| Crystal | Space group | System | Method | Result |
|---|---|---|---|---|
| H4NF | P63mc | - | GGA-PBEsol | G_Hill 6.32 GPa; VRH Young's modulus 17.82 GPa; c11 42.35 GPa; c12 29.92 GPa; c13 27.32 GPa |
| Ag3Zn3Sn2 | Pmm2 | - | PET-OMAD-S (machine-learned potential) | G_Hill 13.40 GPa; VRH Young's modulus 37.92 GPa |
| TaRhCo2 | #123 | - | PET-OMat-S (machine-learned potential) | G_Hill 134.6 GPa; VRH Young's modulus 340.2 GPa; c11 367.8 GPa; c12 196.8 GPa; c13 172.5 GPa; c33 344.6 GPa |
| GaAlO3 | #155 | - | MACE-MPA-0 (machine-learned potential) | G_Hill 116.8 GPa; VRH Young's modulus 298.4 GPa; c11 410.3 GPa; c12 166.2 GPa; c13 123.2 GPa; c33 372.6 GPa |
| ilmenite-type MgSnO3 | #148 | - | rigid-ion Morse (force field) | G_Hill 68.86 GPa; VRH Young's modulus 179.2 GPa; c11 286.4 GPa; c12 115.6 GPa; c13 84.22 GPa; c33 225.6 GPa |
| Pd3Pt2NiGe3 | #6 | - | MACE-MPA-0 (machine-learned potential) | G_Hill 37.93 GPa; VRH Young's modulus 105.6 GPa; Hill-averaged Poisson ratio 0.392; isotropic aggregate V_P 4.200 km s⁻¹; isotropic aggregate V_S 1.770 km s⁻¹; Debye temperature from elastic constants 241.5 K |
| Ti2NbAl5 | Pmm2 | - | PET-OMat-S (machine-learned potential) | G_Hill 72.47 GPa; VRH Young's modulus 180.0 GPa |
| NaCl-type MgTe | - | - | GGA-PBE | G_Hill 31.12 GPa; VRH Young's modulus 76.32 GPa; total energy per atom referenced to the wurtzite (B4) structure 67.47 meV atom⁻¹ |
| FeNiB8 | #12 | - | PET-OMat-S (machine-learned potential) | G_Hill 123.6 GPa; VRH Young's modulus 314.7 GPa; Hill-averaged Poisson ratio 0.273; isotropic aggregate V_P 9.464 km s⁻¹; isotropic aggregate V_S 5.286 km s⁻¹; Debye temperature from elastic constants 893.2 K |
| Zr2Ge2SeS | #99 | - | PET-OMAD-S (machine-learned potential) | G_Hill 68.81 GPa; VRH Young's modulus 172.1 GPa; c11 194.7 GPa; c12 90.01 GPa; c13 67.39 GPa; c33 195.6 GPa |
| Co2FeAl | #65 | Cmmm-ordered, unlike-pair fraction 67% | PET-OMat-S (machine-learned potential) | G_Hill 98.92 GPa; VRH Young's modulus 251.6 GPa; highest zone-center phonon frequency of the computed cell 375.7 cm^-1; energy measured from that of the Cmmm ordering with an unlike-pair fraction of 50% -12.72 meV atom⁻¹ |
| AgAlCl2Br2 | Cm | - | PET-OMAD-S+D3(BJ) (machine-learned potential) | G_Hill 12.51 GPa; VRH Young's modulus 32.32 GPa |
| ordered Hg0.375Zn0.625Se | #156 | - | PET-OMat-S (machine-learned potential) | G_Hill 20.71 GPa; VRH Young's modulus 54.39 GPa; c11 74.55 GPa; c12 36.49 GPa; c13 30.21 GPa; c33 94.76 GPa |
| Zr6BSnSi | #174 | - | PET-OMat-S (machine-learned potential) | G_Hill 57.60 GPa; VRH Young's modulus 148.4 GPa; c11 184.6 GPa; c12 74.21 GPa; c13 90.37 GPa; c33 171.2 GPa |
| Rb4SnS4 | #215 | - | GGA-PBEsol | G_Hill 8.03 GPa; VRH Young's modulus 20.75 GPa; c11 31.06 GPa; c12 9.34 GPa; c44 6.56 GPa |
| Co5AgNi4 | #156 | - | PET-OMat-S (machine-learned potential) | G_Hill 73.85 GPa; VRH Young's modulus 194.7 GPa; c11 303.5 GPa; c12 144.0 GPa; c13 99.97 GPa; c33 316.0 GPa |